Calculated properties

Crystal & Symmetry & Case & Functional & Remark & Result \\
\hline
Cu$_2$SrAs$_2$ & P$\bar{3}$m1, No. 164 & - & DFT-PBEsol & - & electronic DOS in a window of about ±0.4 eV centered on the Fermi energy 0.618 states/eV per atom \\
LiPt6Zn & P4/mmm & neutral Pt vacancy (next to 2 Li, 8 Pt and 2 Zn), 32-atom cell & DFT-PBEsol & - & electronic DOS in a window of about ±0.4 eV centered on the Fermi energy 0.700 states/eV per atom \\
rhombohedral Sb & - & Sn$_{Sb}$, under +1.5% of biaxial strain in the (0001) plane, 1 in 32 & DFT-r2SCAN & - & electronic DOS in a window of about ±0.4 eV centered on the Fermi energy 0.244 states/eV per atom \\
WHf3Se8 & Pmm2 & P substituting for Se (site 4 of 4), 1 in 16 & r2SCAN+rVV10 & - & electronic DOS in a window of about ±0.4 eV centered on the Fermi energy 0.363 states/eV per atom \\
Fe5Co2 & Fmmm & - & DFT-PBEsol & - & electronic DOS in a window of about ±0.4 eV centered on the Fermi energy 0.955 states/eV per atom; degree of spin polarisation around E$_F$ -24.07 %; largest local spin magnetic moment μ$_{spin}$ 2.615 μB \\
ZrMoS$_4$ & P$\bar{6}$m2, No. 187 & As$_{S}$ (next to 3 Mo), 1 in 16 & rev-vdW-DF2 & - & electronic DOS in a window of about ±0.4 eV centered on the Fermi energy 0.293 states/eV per atom \\
TaNbW2Se8 & Pmm2 & Bi substituting for Se (site 3 of 4), 1 in 16 & r2SCAN+D3(BJ) & - & electronic DOS in a window of about ±0.4 eV centered on the Fermi energy 0.285 states/eV per atom \\
rock-salt YAs & Fm-3m & - & DFT (LDA) & - & electronic DOS in a window of about ±0.4 eV centered on the Fermi energy 0.114 states/eV per atom \\
PbTaSe$_2$ & P$\bar{6}$m2, No. 187 & W$_{Ta}$, 25% W & MS2 & doubtful & electronic DOS in a window of about ±0.4 eV centered on the Fermi energy 0.239 states/eV per atom \\
Si3C & P-4m2 & neutral Si vacancy (next to 4 Si), 32-atom cell & DFT-r2SCAN & - & electronic DOS in a window of about ±0.4 eV centered on the Fermi energy 0.070 states/eV per atom \\
PbGe$_7$ & P3m1, No. 156 & P$_{Ge}$ (site 1 of 7), 1 in 28 & DFT-PBE & - & electronic DOS in a window of about ±0.4 eV centered on the Fermi energy 0.204 states/eV per atom \\
Al$_3$NiPt & Cm, No. 8 & Zn$_{Al}$ (next to 6 Al, 2 Ni and 3 Pt), under -0.5% of biaxial strain in the (11-20) plane, 1 in 18 & AM05 & - & electronic DOS in a window of about ±0.4 eV centered on the Fermi energy 0.255 states/eV per atom \\
AgCu2Sn & P21/m & Fe substituting for Cu (next to 2 Ag, 6 Cu and 4 Sn), 25% Fe & optB88-vdW & - & electronic DOS in a window of about ±0.4 eV centered on the Fermi energy 0.555 states/eV per atom; degree of spin polarisation around E$_F$ -43.14 %; total spin moment m$_s$ of the cell 2.101 μB; largest local spin magnetic moment μ$_{spin}$ 2.025 μB \\
LaCa$_3$Si$_8$ & P$\bar{4}$m2, No. 115 & V$_{Si}^{0}$ (site 1 of 4), 24-atom cell & DFT-PBE & - & electronic DOS in a window of about ±0.4 eV centered on the Fermi energy 0.322 states/eV per atom \\
AlMoB MAB phase & Cmcm, No. 63 & - & DFT-PBEsol & - & electronic DOS in a window of about ±0.4 eV centered on the Fermi energy 0.229 states/eV per atom \\
LaB$_5$C & P4mm, No. 99 & - & DFT-r2SCAN & - & electronic DOS in a window of about ±0.4 eV centered on the Fermi energy 0.229 states/eV per atom \\
NiAs-type BiNi(11$\bar{2}$0) surface & P6$_3$/mmc, No. 194 & 4.1 Å film & DFT-PBEsol & - & electronic DOS in a window of about ±0.4 eV centered on the Fermi energy 0.525 states/eV per atom \\
NbTaN$_2$ & P$\bar{6}$m2, No. 187 & B$_{i}^{0}$, 36-atom cell & DFT-PBEsol & doubtful & electronic DOS in a window of about ±0.4 eV centered on the Fermi energy 0.198 states/eV per atom \\
CuO & P4$_2$/mmc, No. 131 & H$_{O}$, 1 in 16 & DFT-r2SCAN & - & electronic DOS in a window of about ±0.4 eV centered on the Fermi energy 0.503 states/eV per atom \\
NbTa$_2$Si$_9$C$_{12}$ & P31m, No. 157 & - & GFN1-xTB (tight binding) & - & electronic DOS in a window of about ±0.4 eV centered on the Fermi energy 0.380 states/eV per atom; excess enthalpy over a mechanical mixture of P3m1 TaSi$_3$C$_4$ and P3m1 NbSi$_3$C$_4$ -13.38 meV/atom \\
LiBC$_5$ & Amm2, No. 38 & B$_{i}^{0}$, 28-atom cell & DFT-PBE & - & electronic DOS in a window of about ±0.4 eV centered on the Fermi energy 0.089 states/eV per atom \\
SiSn & Ama2, No. 40 & As$_{Si}$ (3-fold site), 1 in 16 & DFT-r2SCAN & - & electronic DOS in a window of about ±0.4 eV centered on the Fermi energy 0.362 states/eV per atom \\
Pt$_2$Mn$_5$Re & P4/mmm, No. 123 & - & DFT-PBE & - & electronic DOS in a window of about ±0.4 eV centered on the Fermi energy 0.847 states/eV per atom; degree of spin polarisation around E$_F$ -11.52 %; largest local spin magnetic moment μ$_{spin}$ 3.098 μB \\
Pb$_3$Zn$_6$La$_2$Si & P$\bar{6}$m2, No. 187 & - & DFT-PBEsol & - & electronic DOS in a window of about ±0.4 eV centered on the Fermi energy 0.484 states/eV per atom \\